Computed values

| compound | method | remark | thermodynamic threshold (T = 0 K) [eV] |
|---|---|---|---|
| dissociative ionization of gaseous SbF2 into SbF + F⁺ + 2 e⁻ by electron impact | ωB97M-V//ωB97X-D3(BJ) | not checked against measurements | 21.93 |